DFT results

crystal & space group & case & measured & theory & remark & result \\
\hline
orthorhombic ScNiSi3 & Cmmm & - & - & SevenNet-0 (machine-learned potential) & - & formation energy from the elements -0.65 eV/atom \\
monoclinic Li2Ba2ZrS5 & C2/m & - & - & PBEsol & - & reciprocal of the direction-averaged inverse hole effective mass 0.609 m₀; Voigt–Reuss–Hill shear modulus 26.38 GPa; E_VRH 66.32 GPa; Poisson's ratio νH in the Hill approximation 0.257; speed of sound (longitudinal, polycrystalline) 4.500 km s⁻¹ \\
monoclinic Cd4HgSeTe4 & Cm & - & - & HSE06 & - & a-axis length 23.81 Å; b-axis length 4.586 Å; unit-cell edge length c 6.468 Å; density 6.057 g/cm³; mean NN distance 2.769 Å; β angle of the conventional unit cell 105.7 degrees \\
rhombohedral Mg4PdAu2 & R-3m & (0001)-oriented surface, 14.6 Å film & - & PBEsol & - & specific surface energy 0.87 J m-2 \\
SrMgZnGa2 & I-4m2 & (100) surface, 4.4 Å film & - & r2SCAN+D3(BJ)-ATM & - & WF 2.93 eV \\
tetragonal HfTiCu & P4/nmm & - & - & PBEsol+SOC & - & calculated E_gap 0.00 eV \\
rock-salt YSe & Fm-3m & (001)-oriented surface, 14.2 Å film & - & PBEsol & - & specific surface energy 0.50 J m-2 \\
CdZn3S4 & R3m & (11-20) surface, 9.6 Å film & - & HSE06 & - & specific surface energy 0.38 J m-2 \\
tetragonal Co4Ni5 & I4/mmm & (001)-oriented surface, 5.2 Å film & - & PBEsol & - & specific surface energy 2.85 J m-2 \\
tetragonal Hf2Al & I4/mcm & - & - & r2SCAN+rVV10+SOC & - & calculated E_gap 0.00 eV \\
tetragonal IrPt & P4/nmm & (100)-oriented surface, 9.6 Å film & - & PBEsol & - & specific surface energy 2.83 J m-2 \\
trigonal Rh2NiZn3 & P-3m1 & (10-10)-oriented surface, 7.2 Å film & - & HSE06 & - & DOS near EF (about ±0.2 eV) 0.519 states/eV per atom \\
Ti3Nb2W2N7 & P3m1 & - & - & PBEsol & - & DOS near EF (about ±0.4 eV) 0.376 states/eV per atom; Voigt–Reuss–Hill shear modulus 217.3 GPa; E_VRH 533.6 GPa; C11 608.3 GPa; C12 211.1 GPa; C13 134.5 GPa \\
TaMo3CN & Imm2 & (100) surface, 6.4 Å film & - & MACE-MPA-0 (machine-learned potential) & - & specific surface energy 2.14 J m-2 \\
trigonal Pt5Cu7 & P3m1 & - & - & HSE12s & - & DOS near EF (about ±0.4 eV) 0.328 states/eV per atom \\
Ba2SrFe2SnO9 & P-3m1 & - & - & r2SCAN & - & formation energy from the elements -2.28 eV/atom \\
Ti3Mn8Ga & P3m1 & Sc substituting for Ti (next to 1 Ga, 12 Mn and 3 Ti), 1 in 9 & - & HSE06 & doubtful: the cell isn't fully relaxed & DOS near EF (about ±0.4 eV) 0.562 states/eV per atom \\
monoclinic GaAl4B3N8 & Cm & neutral vacant N site (VN) (site 3 of 8), 32-atom cell & - & r2SCAN & - & net spin magnetic moment per cell 1 μ_B; largest single-site spin moment (m_max) 0.058 μ_B \\
tetragonal Ti2Rh4Ni2B & I4/mmm & - & - & PBEsol & - & bulk modulus B0 242 GPa \\
tetragonal Mg2Ru2P & P4/mbm & (100)-oriented surface, 9.0 Å film & - & HSE06 & doubtful: the k-mesh, or the interpolation on it, may be too coarse & WF 3.33 eV \\
triclinic Sr3PdGa3 & P-1 & neutral H interstitial defect (H_i), 28-atom cell, from the pure elements & - & PET-OMAD-S (machine-learned potential) & - & energy of formation -0.50 eV \\
trigonal ScAgSe2 & P-3m1 & (10-10)-oriented surface, 6.7 Å film & - & LDA & - & EA 4.51 eV \\
orthorhombic YScGa & Pnma & (100)-oriented surface, 7.6 Å film & - & r2SCAN+SOC & - & specific surface energy 1.37 J m-2 \\
hexagonal CoFe & P-6m2 & - & CoFe (CuZn type, Pm-3m): ordered moment 3 μB (for Fe, ordered state) & r2SCAN+rVV10 & - & DOS near EF (about ±0.4 eV) 0.977 states/eV per atom; spin polarization near the Fermi level -73.85 %; largest single-site spin moment (m_max) 2.742 μ_B \\